Calculated properties

## RbKPtSe2 (Imm2)
r²SCAN+rVV10 results
mean Bader basin volume (Rb): 26.4 Å³
mean Bader basin volume (K): 21.8 Å³
mean Bader basin volume (Pt): 25.8 Å³
mean Bader basin volume (Se): 32.1 Å³

## C2H3N3OS (P-1)
r²SCAN+rVV10 results
mean Bader charge (C): 1.29 e
mean Bader charge (H): 0.50 e
mean Bader charge (O): -1.25 e
mean Bader charge (N): -1.01 e
mean Bader charge (S): 0.19 e

## RbKTeSe4 (Cm)
r²SCAN+rVV10 shifted to the HSE06 gap results
refractive index at long wavelengths: 2.81
electronic permittivity: 7.91
refractive index at 589 nm: 3.47
birefringence at long wavelengths: 0.430
birefringence at 589 nm: 0.551
onset of direct absorption at 1 per μm: 1.73 eV

## RbLaSnS4 (P21/m)
r²SCAN+rVV10 results
calculated band gap: 2.49 eV